Calculated properties

- reaction SiH3CH3* → SiH2CH3* + H* on Si-terminated MnP-type RhSi(011) (axes b < a < c) precovered with 4.4 CH2CHCH2 per nm², 1.58 nm² cell: harmonic transition-state theory on r²SCAN+rVV10//rev-vdW-DF2 (remark: the same calculation in rev-vdW-DF2 missed its lab check on clean surfaces' barriers; the barrier may be too high, as the path starts above the reactants' lowest state; the saddle is mainly another motion than the bond's breaking) log10(k_f/s⁻¹) at 200 °C 4.3, log10(k_f/s⁻¹) at 300 °C 5.4, log10(k_f/s⁻¹) at 400 °C 6.1, lg(k_rev/s⁻¹) at 300 °C, site-normalised, unit coverages 1.3, log10 of the reactive sticking coefficient at 300 °C, neglecting site blocking by the layer -7.1